DFT results

compound & space group & theory & remark & ΔH$_{mix}$ relative to SrCaPb$_2$TeS$_3$ (Pm) and SrCaPb$_2$TeSe$_3$ (Pm) [meV/atom] \\
\hline
ordered Sr$_{0.5}$Ca$_{0.5}$PbTe$_{0.5}$Se$_{0.5}$S & Pm, no. 6 & HSEsol & doubtful: it includes the strain energy of another functional's geometry & -9.238 \\